1. α-quartz SiO₂ (P3₂21, No. 154), C dopant on an O site adjacent to a C dopant on an O site, charge +1, spin 1/2, about C1 symmetry, nucleus: O with 2 Si at 1.57 to 1.64 Å, 2.87 Å from the atom with the most spin: r2SCAN on HSE06 geometries (remark: this charge is never the stable one; in a test radical the isotropic part was over 25% off the all-electron value) ¹⁷O A_iso -6.67 MHz, ¹⁷O dipolar hyperfine coupling T (A∥ = a_iso + 2T) -7.29 MHz